First-principles data

When a neutral Se self-interstitial (Se_{i}) in barium selenide Ba2Se3 (Cmc21) (30-atom cell, Se-rich) is calculated with r²SCAN+D3(BJ)+SOC (remark: doubtful: it includes the strain energy of another functional's geometry), the ΔEf is -0.2 eV.

When Ba6PN2 (C2/m) is calculated with TM, the density of states N(E) averaged over approximately EF ± 0.2 eV is 0.620 states/eV per atom.

When a (001) slab of Au2GeBi2 (P-1) (9.0 Å film) is calculated with HLE17, the density of states N(E) averaged over approximately EF ± 0.2 eV is 0.444 states/eV per atom.

When a (10-10) slab of intermetallic IrNi (R-3m) (4.6 Å film) is calculated with vdW-DF, the density of states N(E) averaged over approximately EF ± 0.2 eV is 1.992 states/eV per atom.

When a neutral Pt-on-Fe antisite in Fe3PtNi4 (R-3m) (32-atom cell, from the pure elements) is calculated with DFT-HSE06 (remark: doubtful: it includes the strain energy of another functional's geometry), the ΔEf is -0.4 eV.

When a (11-20) slab of zirconium titanium vanadium nitride ZrTi2VN4 (R-3m) (7.5 Å film) is calculated with HISS, the calculated band-gap energy is 0.0 eV.

We ran PET-OMat-S (machine-learned potential) on intermetallic BaCaZn2Sn2 (C2/m) and found that its volume is 28 Å³ per atom.

When a (010) slab of Cu2ZnSiSSe3 (Cm) (11.5 Å film) is calculated with DFT-HSE06, the valence band maximum below the vacuum level is 6.0 eV.

We ran DFT-HSE06 on a (010) slab of yttrium bismuth oxide YBiO4 (C2/c) (5.5 Å film) and found that its calculated min. direct gap is 3.112 eV.

When the barium magnesium silver germanide BaMg2AgGe (I4mm) is calculated with DFT-PBEsol, the density of states N(E) averaged over approximately EF ± 0.4 eV is 0.453 states/eV per atom.

We ran DFT-PBEsol on a (110)-oriented film of intermetallic RuIr8 (about 12 Å thick ({100} on the underlying cubic axes), with Au for the outermost Ir) and found that its work function Φ is 5.3 eV.

We ran DFT (LDA) on Ti3WSi8 (C222) and found that its density of states N(E) averaged over approximately EF ± 0.4 eV is 0.344 states/eV per atom.

When a (010) slab of TiSi3C4 (Cm) (6.3 Å film) is calculated with HSEsol, the calculated band-gap energy is 2.1 eV.

When a (100) slab of scandium manganese germanide Sc2MnGe2 (P4/mbm) (6.5 Å film) is calculated with DFT-r2SCAN (remark: not the ground state), the mean nearest-neighbour distance is 2.657 Å, the z_max − z_min of the slab's atomic positions is 5.460 Å and the minimum distance between any two atoms is 2.556 Å.

When Cr4GeC2As (P-6m2) is calculated with PBEsol+DMFT, the largest persistent d-electron local moment in the paramagnet is 0.474 μB, the largest equal-time local magnetic moment of any d shell is 1.975 μB and the effective mass enhancement is 1.487.

We ran DFT-PBEsol on a (10-10) slab of intermetallic Zr3RhNi2Ga3 (P-62m) (17.9 Å film) and found that its density of states N(E) averaged over approximately EF ± 0.2 eV is 0.737 states/eV per atom.

When a neutral As vacancy in BaCrNiAs2 (I-4m2) (25-atom cell) is calculated with DFT-PBEsol, the density of states N(E) averaged over approximately EF ± 0.4 eV is 0.605 states/eV per atom, the DOS spin polarization near EF is 27.43 %, the net spin magnetic moment per cell is 11.41 μB and the largest atomic spin magnetic moment is 2.954 μB.

When a N atom occupying a Se lattice site (N_{Se}) in 1T-VSe2 (P-3m1) (1 in 18) is calculated with HSE06+D3(BJ), the density of states N(E) averaged over approximately EF ± 0.4 eV is 0.210 states/eV per atom, the DOS spin polarization near EF is 48.46 %, the net spin magnetic moment per cell is 9.007 μB and the largest atomic spin magnetic moment is 1.375 μB.

When a (100) slab of gadolinium iron boride GdFe2B2 (I4/mmm) (7.2 Å film) is calculated with DFT-HSE06, the calculated band-gap energy is 0.0 eV.

When a Sc atom occupying a Ta lattice site (Sc_{Ta}) (site 2 of 3) in zirconium tantalum carbide ZrTaC2 (P3m1) (1 in 9) is calculated with r²SCAN+SOC, the density of states N(E) averaged over approximately EF ± 0.4 eV is 0.242 states/eV per atom.

When intermetallic Ni6Co3Cu2Al (Immm) is calculated with EAM (force field), the transverse elastic wave velocity in the polycrystal is 2.771 km s⁻¹ and the Debye temperature derived from elastic moduli is 409.6 K.

When C substituting for N in Y4N3 (Pm-3m) (1 in 24) is calculated with HISS, the density of states N(E) averaged over approximately EF ± 0.4 eV is 0.286 states/eV per atom.

We ran DFT-r2SCAN on a Sb atom occupying a Hg lattice site (Sb_{Hg}) (site 2 of 2) in ordered Cd0.25Hg0.75Se (Pmn21) (8.33% Sb) and found that its calculated width of the largest electronic gap close to EF is 0.438 eV and its calculated highest occupied to lowest unoccupied eigenvalue gap is 0.000 eV.

We ran DFT-PBEsol on the calcium tantalum niobium oxide CaTa2NbO8 (Cm) and found that its volume is 14 Å³ per atom.

We ran MVS on KGeH3 (P21/m) and found that its electron band mass is 0.60 mₑ.

We ran DFT-PBEsol on a (10-11) slab of calcium beryllium phosphide CaBe2P2 (P-3m1) (8.7 Å film) and found that its CBM depth below vacuum is 3.0 eV.

We ran SCAN on a Bi atom occupying a Ti lattice site (Bi_{Ti}) in Ti2GeN (P63/mmc) (25% Bi) and found that its density of states N(E) averaged over approximately EF ± 0.4 eV is 0.476 states/eV per atom.

We ran DFT-r2SCAN on Rb5AgSb2 (R-3m) and found that its a is 6.231 Å and its cell parameter along the c axis is 29.78 Å.

We ran DFT-PBEsol on a (010) slab of vanadium nickel silicide VNiSi (Pnma) (7.0 Å film) and found that its surface energy per unit area is 2.9 J/m2.

When a neutral S self-interstitial (S_{i}) in In3GaS4Te2 (Cm) (30-atom cell, from the pure elements) is calculated with AM05 (remark: doubtful: it includes the strain energy of another functional's geometry), the ΔEf is -0.1 eV.

When the magnesium hafnium oxide Mg2HfO4 (Fd-3m) is calculated with r²SCANh, the calculated width of the largest electronic gap close to EF is 6.041 eV and the calculated highest occupied to lowest unoccupied eigenvalue gap is 6.041 eV.

We ran AM05 on a Re atom occupying a Mn lattice site (Re_{Mn}) in manganese gallium germanide MnGaGe (P4/nmm) (1 in 8) (remark: doubtful: it includes the strain energy of another functional's geometry) and found that its substitution energy E_sub is -0.1 eV.